Computed values

r2SCAN on HSE06 geometries run on AlN (aluminum nitride), B–Ge defect pair (B_Al–Ge_Al), charge 0, spin 1/2, about C1 symmetry, nucleus: Ge with 4 N at 1.95 to 2.08 Å, part of the defect and with the most spin (remark: this charge is never the stable one; the isotropic part lacks core polarization) finished: a_iso(⁷³Ge) = -568 MHz, anisotropic ⁷³Ge hyperfine coupling constant b (A∥ = a + 2b) = -8.62 MHz
PBEsol on HSE06 geometries run on Ge (germanium), Bi–S defect pair (Bi_Ge–S_Ge), at the measured lattice, charge 0, spin 1/2, about Cs symmetry, nucleus: Ge with 4 Ge at 2.45 Å, 4.0 Å from the atom with the most spin, mean of 2 alike (remark: this charge is never the stable one; sensitive to the k-mesh; the isotropic part lacks core polarization) finished: a_iso(⁷³Ge) = -21.4 MHz, anisotropic ⁷³Ge hyperfine coupling constant b (A∥ = a + 2b) = -1.47 MHz
DD-PBE0 on HSE06 geometries run on rutile germania, N–N defect pair (N_O–N_O), charge +1, spin 1/2, about C1 symmetry, nucleus: Ge with 5 O at 1.84 to 1.93 Å and 1 N at 1.93 Å, 1.93 Å from the atom with the most spin (remark: this charge is never the stable one; the isotropic part lacks core polarization) finished: a_iso(⁷³Ge) = 15.3 MHz, anisotropic ⁷³Ge hyperfine coupling constant b (A∥ = a + 2b) = 0.39 MHz
r2SCAN on HSE06 geometries run on zinc-blende SiGe (F-43m), interstitial Mn, an ordered alloy, charge +1, spin 2, about C3v symmetry, nucleus: Ge with 4 Si at 2.40 Å, 4.8 Å from the atom with the most spin (remark: the isotropic part lacks core polarization) finished: a_iso(⁷³Ge) = 2.72 MHz, anisotropic ⁷³Ge hyperfine coupling constant b (A∥ = a + 2b) = -0.04 MHz